First-principles data

AuS2Sb(100) (P-1, No. 2), t_film = 10.7 Å by r2SCAN -> mean nearest-neighbour distance 2.334 Å, separation of the film's two opposite outermost atomic planes 10.37 Å, shortest interatomic distance d_min 2.283 Å
Br2ClIn (C2, No. 5), neutral Br-on-Cl antisite (Br_{Cl}), 32-atom supercell, referenced to the pure elements by HSE06+D3(BJ) (remark: doubtful: it includes the strain energy of another functional's geometry) -> E_form 0.2 eV
CoPtSe4 (cobalt platinum selenide) (P2/m, No. 10) by optPBE-vdW -> formation enthalpy -0.3 eV atom⁻¹
Ru-Co-Cu compound RuCoCu (P-3m1, No. 164), (10-10) face, t_film = 4.5 Å by HSE12 -> calculated bandgap 0.0 eV
Ti-Rh-Au compound Ti3Rh4Au (R-3m, No. 166) by HISS -> density of states N(E) averaged over approximately EF ± 0.2 eV 0.376 states/eV per atom
LaScRhSi2 (lanthanum scandium rhodium silicide) (I-4m2, No. 119), (100) face, t_film = 6.2 Å by PBEsol -> specific surface energy 1.7 J/m^2
Pt2PdSi4 (platinum palladium silicide) (R-3m, No. 166), (11-20) face, t_film = 9.6 Å by PBEsol -> calculated bandgap 0.0 eV
Cu3Al4 (R-3m), (11-20) surface, 7.0 Å film by r2SCAN -> work function Φ 4.4 eV
Mg2InGa (P4/mmm), neutral In-on-Mg antisite, 32-atom cell by revTPSS -> density of states N(E) averaged over approximately EF ± 0.4 eV 0.373 states/eV per atom
ordered Cs0.5Rb0.5Hg (P-1, No. 2) by PBEsol -> volume 43 Å³/atom
Sc4In3N7 (Imm2), Pb substituting for In (site 3 of 3), 1 in 6 by MACE-MPA-0 (machine-learned potential) -> energy of substitution 2.0 eV
ScTiN (Pnma) by MS-PBEl (remark: doubtful: it includes the strain energy of another functional's geometry) -> formation enthalpy -1.2 eV atom⁻¹